First-principles data

Formula, Space group, Method, ΔEf [eV per atom]
CrNiSb₂, P3̄m1, r2SCAN meta-GGA, -0.2
ZrTaGa₂, Pnma, r2SCAN meta-GGA, -0.5
Rb₂Co(SeO₄)₂·6H₂O Tutton's salt, -, r2SCAN+U, -1.2
Rb₂TlNiF₆, R3̄, r2SCAN+U, -2.5
CaIrN, P4₂/mmc, r2SCAN meta-GGA, -0.8
ordered K₀.₅Li₀.₅Te, Pnma, r2SCAN+rVV10, -0.9
CuAs₂, P2₁/c, r2SCAN meta-GGA, 0.0
ScUCl₆, C2/m, r2SCAN+rVV10, -2.3
NaCu₃ZrTe₄, P4̄3m, r2SCAN+rVV10, -0.5
Hf₃Zr₂Ni₂, C2/m, r2SCAN meta-GGA, -0.3
CsSnBrF2, Cm, r2SCAN+rVV10, -2.3
Hf₄CN, I4₁md, r2SCAN meta-GGA, -1.0